Bi2Te2S (R3m) by r²SCAN+rVV10 and r²SCAN → largest thickness-shear coupling k² 4.9 %, highest e$_{31}$,f under substrate clamping 1.16 C/m2, largest energy harvesting figure of merit e$_{31}$,f²/ε 1.3 GPa
EuIr4In2Ge4 (I-42m) by PBEsol+U → largest thickness-shear coupling k² 0.4 %, highest e$_{31}$,f under substrate clamping 0.35 C/m2, largest energy harvesting figure of merit e$_{31}$,f²/ε 0.35 GPa
orthorhombic ZnCaO$_{2}$ (Pna2$_{1}$) by r2SCAN → largest thickness-shear coupling k² 80.2 %, highest e$_{31}$,f under substrate clamping 4.18 C/m2, largest energy harvesting figure of merit e$_{31}$,f²/ε 80.7 GPa
α-BiB3O6 (C2) by r2SCAN → largest thickness-shear coupling k² 32.7 %, highest e$_{31}$,f under substrate clamping 0.94 C/m2, largest energy harvesting figure of merit e$_{31}$,f²/ε 10.9 GPa
orthorhombic ScAgSe$_{2}$ (P2$_{1}$2$_{1}$2$_{1}$) by r2SCAN → largest thickness-shear coupling k² 0.4 %, highest e$_{31}$,f under substrate clamping 0.19 C/m2, largest energy harvesting figure of merit e$_{31}$,f²/ε 0.18 GPa
PtVO4 (I41md) by r²SCAN and HSE06 → largest thickness-shear coupling k² 0.4 %, highest e$_{31}$,f under substrate clamping 0.55 C/m2, largest energy harvesting figure of merit e$_{31}$,f²/ε 2.0 GPa
monoclinic Zn$_{7}$MgO$_{8}$ (Cm) by r2SCAN → largest thickness-shear coupling k² 15.9 %, highest e$_{31}$,f under substrate clamping 1.34 C/m2, largest energy harvesting figure of merit e$_{31}$,f²/ε 20.3 GPa
ZnMnTeSe (R3m) by r²SCAN+rVV10 and HSE06 → largest thickness-shear coupling k² 0.3 %, highest e$_{31}$,f under substrate clamping 0.10 C/m2, largest energy harvesting figure of merit e$_{31}$,f²/ε 0.12 GPa
triclinic VAgP$_{2}$Se$_{6}$ (P1) by r²SCAN+rVV10 and HSE06 → largest thickness-shear coupling k² 0.7 %, highest e$_{31}$,f under substrate clamping 0.21 C/m2, largest energy harvesting figure of merit e$_{31}$,f²/ε 0.4 GPa
Na5Sm4Si4O16F (I-4) by r2SCAN → largest thickness-shear coupling k² 0.6 %, highest e$_{31}$,f under substrate clamping 0.30 C/m2, largest energy harvesting figure of merit e$_{31}$,f²/ε 0.75 GPa
monoclinic Zn$_{2}$Si$_{2}$AsP$_{3}$ (C2) by r2SCAN → largest thickness-shear coupling k² 0.1 %, highest e$_{31}$,f under substrate clamping 0.11 C/m2, largest energy harvesting figure of merit e$_{31}$,f²/ε 0.1 GPa
rhombohedral AlZnAsS (R3m) by r2SCAN → largest thickness-shear coupling k² 0.1 %, highest e$_{31}$,f under substrate clamping 0.10 C/m2, largest energy harvesting figure of merit e$_{31}$,f²/ε 0.1 GPa
hexagonal MgS (P6$_{3}$mc) by r2SCAN → largest thickness-shear coupling k² 4.8 %, highest e$_{31}$,f under substrate clamping 0.37 C/m2, largest energy harvesting figure of merit e$_{31}$,f²/ε 2.4 GPa
orthorhombic AlMgLa$_{3}$SrO$_{8}$ (Amm2) by r2SCAN → largest thickness-shear coupling k² 0.7 %, highest e$_{31}$,f under substrate clamping 0.57 C/m2, largest energy harvesting figure of merit e$_{31}$,f²/ε 1.3 GPa
rhombohedral YNb$_{3}$P$_{6}$O$_{24}$ (R3) by r2SCAN → largest thickness-shear coupling k² 0.2 %, highest e$_{31}$,f under substrate clamping 0.16 C/m2, largest energy harvesting figure of merit e$_{31}$,f²/ε 0.27 GPa
RbVP2S7 (C2) by r²SCAN+rVV10 and HSE06 → largest thickness-shear coupling k² 6.0 %, highest e$_{31}$,f under substrate clamping 0.39 C/m2, largest energy harvesting figure of merit e$_{31}$,f²/ε 1.3 GPa
triclinic Ti$_{2}$VO$_{7}$P (P1) by r²SCAN+U and HSE06 → largest thickness-shear coupling k² 7.1 %, highest e$_{31}$,f under substrate clamping 0.99 C/m2, largest energy harvesting figure of merit e$_{31}$,f²/ε 8.9 GPa
tetragonal SnGa$_{2}$MgN$_{4}$ (I-42m) by r2SCAN → largest thickness-shear coupling k² 2.6 %, highest e$_{31}$,f under substrate clamping 0.54 C/m2, largest energy harvesting figure of merit e$_{31}$,f²/ε 3.3 GPa
ZrSnO4 (I-4m2) by r2SCAN → largest thickness-shear coupling k² 0.4 %, highest e$_{31}$,f under substrate clamping 0.29 C/m2, largest energy harvesting figure of merit e$_{31}$,f²/ε 0.9 GPa
chalcopyrite CuBSe$_{2}$ by r2SCAN → largest thickness-shear coupling k² 0.3 %, highest e$_{31}$,f under substrate clamping 0.24 C/m2, largest energy harvesting figure of merit e$_{31}$,f²/ε 0.7 GPa
ZnGeTeO6 (P312) by r2SCAN → largest thickness-shear coupling k² 0.0 %, highest e$_{31}$,f under substrate clamping 0.07 C/m2, largest energy harvesting figure of merit e$_{31}$,f²/ε 0.05 GPa
tetragonal Mg$_{5}$TeSe$_{4}$ (I-4m2) by r²SCAN+rVV10 and r²SCAN → largest thickness-shear coupling k² 3.5 %, highest e$_{31}$,f under substrate clamping 0.24 C/m2, largest energy harvesting figure of merit e$_{31}$,f²/ε 0.9 GPa
monoclinic AlAgP$_{2}$Se$_{6}$ (C2) by r²SCAN+rVV10 and r²SCAN → largest thickness-shear coupling k² 0.9 %, highest e$_{31}$,f under substrate clamping 0.25 C/m2, largest energy harvesting figure of merit e$_{31}$,f²/ε 0.5 GPa
hexagonal SnSrSi$_{3}$O$_{9}$ (P-6c2) by r2SCAN → largest thickness-shear coupling k² 0.3 %, highest e$_{31}$,f under substrate clamping 0.15 C/m2, largest energy harvesting figure of merit e$_{31}$,f²/ε 0.37 GPa
ZnGeAsP (I212121) by r2SCAN → largest thickness-shear coupling k² 0.1 %, highest e$_{31}$,f under substrate clamping 0.13 C/m2, largest energy harvesting figure of merit e$_{31}$,f²/ε 0.1 GPa
Zn4Te3Se (P-43m) by r²SCAN+rVV10 and r²SCAN → largest thickness-shear coupling k² 0.1 %, highest e$_{31}$,f under substrate clamping 0.05 C/m2, largest energy harvesting figure of merit e$_{31}$,f²/ε 0 GPa
monoclinic MnP$_{4}$O$_{12}$ (P2$_{1}$) by r²SCAN+U and HSE06 → largest thickness-shear coupling k² 0.7 %, highest e$_{31}$,f under substrate clamping 0.11 C/m2, largest energy harvesting figure of merit e$_{31}$,f²/ε 0.25 GPa
cubic Sn$_{2}$Ag$_{3}$Ge$_{3}$P$_{6}$ (I-43m) by r2SCAN → largest thickness-shear coupling k² 0.0 %, highest e$_{31}$,f under substrate clamping 0.00 C/m2, largest energy harvesting figure of merit e$_{31}$,f²/ε 0 GPa
rhombohedral ScFe$_{2}$BiO$_{6}$ (R3) by r²SCAN+U and HSE06 → largest thickness-shear coupling k² 2.6 %, highest e$_{31}$,f under substrate clamping 0.58 C/m2, largest energy harvesting figure of merit e$_{31}$,f²/ε 1.2 GPa
HfSnTe₄ (Cmc2₁) by r²SCAN+rVV10 and r²SCAN → largest thickness-shear coupling k² 4.6 %, highest e$_{31}$,f under substrate clamping 0.25 C/m2, largest energy harvesting figure of merit e$_{31}$,f²/ε 0.58 GPa
cubic VIrIn$_{7}$O$_{8}$ (F-43m) by r²SCAN+U and HSE06 → largest thickness-shear coupling k² 2.8 %, highest e$_{31}$,f under substrate clamping 0.62 C/m2, largest energy harvesting figure of merit e$_{31}$,f²/ε 2.4 GPa
orthorhombic ErCsSiS$_{4}$ (P2$_{1}$2$_{1}$2$_{1}$) by r²SCAN+rVV10 and r²SCAN → largest thickness-shear coupling k² 0.0 %, highest e$_{31}$,f under substrate clamping 0.04 C/m2, largest energy harvesting figure of merit e$_{31}$,f²/ε 0.03 GPa